* NpSi2 (neptunium disilicide) in C2/c, uniaxial strain ∥ [010]: +1.2%: GGA-PBEsol D(E) averaged from about 0.4 eV below to about 0.4 eV above E_F 1.843 states/eV per atom, maximum local spin moment 3.328 Bohr magnetons, strain energy 1.927 meV atom⁻¹, σ_uniaxial (tensile > 0) 2.593 GPa
* HfTiSn4Al6 in I-42m: HSE06 hybrid DFT D(E) averaged from about 0.4 eV below to about 0.4 eV above E_F 0.306 states/eV per atom